First-principles data

At the r2SCAN+rVV10 level, BiAgP2S6 in No. 163 shows a total magnetic moment per atom of 0.00 μB per atom.
According to r2SCANh, GaLiO2 in No. 122 has a total magnetic moment per atom of 0.00 μB per atom.
According to r²SCAN, Ra2SiO4 in P-3m1 has a total magnetic moment per atom of 0.00 μB per atom.
At the HSE06+D3 level, Mo2S2ICl in No. 44 shows a total magnetic moment per atom of 0.00 μB per atom.
At the r²SCAN level, Pd2EuAs2 in No. 139 shows a total magnetic moment per atom of 0.00 μB per atom.
At the r²SCAN level, Ti4MnN5 in No. 139 shows a total magnetic moment per atom of 0.00 μB per atom.
At the PBE level, CsNbB2O6 in Pmn21 shows a total magnetic moment per atom of 0.00 μB per atom.
According to r2SCAN+D4, SiAsH5 in No. 36 has a total magnetic moment per atom of 0.00 μB per atom.
According to PBE, hollandite TiO2 in I4/m has a total magnetic moment per atom of 0.00 μB per atom.
At the r2SCAN+rVV10 level, Cr3Ni2Li3S8 in No. 164 shows a total magnetic moment per atom of 0.56 μB per atom.
According to r2SCAN+rVV10, Cd3As2 in No. 122 has a total magnetic moment per atom of 0.00 μB per atom.
At the r2SCAN+U level, Mn2Fr9O2F9 in No. 63 (remark: the magnetic order is undecided) shows a total magnetic moment per atom of 0.00 μB per atom.